monoclinic Al7BN8 (Cm), H on the N site, ordered alloy structure, 2a position with a local environment of 1 B and 3 Al, site–neighbour distances averaging 1.83 Å by r2SCAN -> distance from the H atom to its nearest neighbour, B (charge 0) 1.21 Å, displacement of the H atom from the lattice site (charge 0) 0.73 Å, distance from the H atom to its nearest neighbour, B (charge -1) 1.21 Å, displacement of the H atom from the lattice site (charge -1) 0.75 Å, distance from the H atom to its nearest neighbour, B (charge -2) 1.21 Å, displacement of the H atom from the lattice site (charge -2) 0.78 Å
monoclinic B4C (Cm), H interstitial by r2SCAN -> distance from the H atom to its nearest neighbour, B (charge +1) 1.25 Å, distance from the H atom to its nearest neighbour, B (charge -1) 1.16 Å
cubic BAs (F-43m), interstitial H by HSE06 -> distance from the H atom to its nearest neighbour, B (charge +1) 1.25 Å, distance from the H atom to its nearest neighbour, B (charge 0) 1.20 Å, distance from the H atom to its nearest neighbour, B (charge -1) 1.21 Å